First-principles data

Calculations on hexagonal ScCo3GeC in P6/mmm with DFT-r2SCAN yield a 400–700 nm absorption cross section per volume of a sphere in water in the small-particle limit of 14 μm²/μm³ and a 700–1350 nm absorption cross section per volume of a sphere in water in the small-particle limit of 4.4 μm²/μm³.

With DFT-r2SCAN, we obtain for Ga5Al6 in C2/m a 400–700 nm absorption cross section per volume of a sphere in water in the small-particle limit of 2.4 μm²/μm³ and a 700–1350 nm absorption cross section per volume of a sphere in water in the small-particle limit of 0.79 μm²/μm³.